Calculated properties

r2SCAN run on Ge (space group No. 227), cleavage fracture on a (100) plane decorated with Si_Ge substitutional defects, Γ_Si = 1.55 nm⁻² (1 per 4 primitive 2D cells), cell charge q = 0, cleaved between atomic planes spaced by 1.42 Å (remark: on a k-mesh that may miss the band edges) finished: theoretical Eg with the two halves rigidly pulled apart by 0.25 Å = 0.06 eV, theoretical Eg with the two halves rigidly pulled apart by 0.45 Å = 0.00 eV, theoretical Eg with the two halves rigidly pulled apart by 0.56 Å = 0.00 eV, theoretical Eg with the two halves rigidly pulled apart by 0.65 Å = 0.00 eV, theoretical Eg with the two halves rigidly pulled apart by 0.9 Å = 0.00 eV, theoretical Eg with the two halves rigidly pulled apart by 1.4 Å = 0.00 eV
r2SCAN run on GeTe (space group No. 160), polar rhombohedral phase, uniaxial tensile stress along [2-1-13], lateral stresses relaxed (remark: on a k-mesh that may miss the band edges) finished: theoretical bandgap under a tensile strain of 9.4% = 0.33 eV, theoretical bandgap under a tensile strain of 10% = 0.31 eV, theoretical bandgap under a tensile strain of 11.2% = 0.28 eV, theoretical bandgap under a tensile strain of 12.5% = 0.24 eV, theoretical bandgap under a tensile strain of 15% = 0.17 eV
r2SCAN+rVV10 run on SnO (space group No. 129), (001) cleavage, litharge structure, cleaved between atomic planes 2.48 Å apart, Sn-terminated on both faces (remark: on a k-mesh that may miss the band edges) finished: theoretical band gap at large rigid separation = 0.38 eV
HSE06 on r2SCAN geometries run on BAs (space group No. 216), shear plane (110), shear direction [1-10], remaining stresses zero (remark: on a coarse k-mesh that may miss the band edges) finished: Eg at the highest stress reached with r2SCAN = 0.00 eV
r2SCAN run on BeTe (space group No. 216), under uniaxial tension along [111], all other stress components relaxed (remark: on a k-mesh that may miss the band edges) finished: theoretical bandgap under a tensile strain of 0% = 2.38 eV, theoretical bandgap under a tensile strain of 1% = 2.36 eV, theoretical bandgap under a tensile strain of 2.5% = 2.32 eV, theoretical bandgap under a tensile strain of 5% = 2.24 eV, theoretical bandgap under a tensile strain of 7.5% = 2.17 eV, theoretical bandgap under a tensile strain of 10% = 2.14 eV
r2SCAN run on GeO2 (space group No. 136), (100) cleavage, rutile structure, cleaved between atomic layers 0.50 Å apart, both surfaces O-terminated (remark: on a k-mesh that may miss the band edges) finished: theoretical band gap at large rigid separation = 2.35 eV
HSE06 on r2SCAN geometries run on AlN (space group No. 186), ordered substitutional alloy with C occupying 1/8 of the Al sites, wurtzite, neutral Al7CN8 cell (Cm), pulled along [0001] with lateral and shear stresses relaxed to zero (remark: the cell distorts with no load, and only one orientation of that was followed; on a coarse k-mesh that may miss the band edges) finished: bandgap between the highest occupied and lowest unoccupied states at the maximum of the r2SCAN stress–strain curve (zero if the guest species contributes free carriers) = 1.27 eV
HSE06 on r2SCAN geometries run on InAs (space group F-43m), in biaxial tension in (111), equal strains in the plane, free along its normal (remark: on a coarse k-mesh that may miss the band edges) finished: Eg at the highest stress reached with r2SCAN = 0.00 eV